r2SCAN gives CrB-type yttrium monosilicide a rms displacement at 298 K (Y, a) of 0.069 Å, a rms displacement at 298 K (Y, b) of 0.069 Å, a rms displacement at 298 K (Y, c) of 0.071 Å, a rms displacement at 298 K (Si, a) of 0.073 Å, a rms displacement at 298 K (Si, b) of 0.080 Å and a rms displacement at 298 K (Si, c) of 0.072 Å.
r²SCAN+rVV10 gives C4H8Cl2NpO3 (No. 15) a rms displacement at 298 K (Np, a) of 0.137 Å, a rms displacement at 298 K (Np, b) of 0.135 Å, a rms displacement at 298 K (Np, c) of 0.109 Å, a rms displacement at 298 K (H, a) of 0.251 Å, a rms displacement at 298 K (H, b) of 0.232 Å and a rms displacement at 298 K (H, c) of 0.297 Å.
r2SCAN predicts that BiTiRuO6 (P312) has a rms displacement at 298 K (Bi, c) of 0.085 Å, a rms displacement at 298 K (Bi, perpendicular to c) of 0.091 Å, a rms displacement at 298 K (Ti, c) of 0.095 Å, a rms displacement at 298 K (Ti, perpendicular to c) of 0.072 Å, a rms displacement at 298 K (Ru, c) of 0.074 Å and a rms displacement at 298 K (Ru, perpendicular to c) of 0.060 Å.
r²SCAN+rVV10 predicts that calcium tin selenide (Ca5SnSe6) (No. 12) has a rms displacement at 298 K (Se, a) of 0.095 Å, a rms displacement at 298 K (Se, b) of 0.096 Å and a rms displacement at 298 K (Se, c) of 0.096 Å.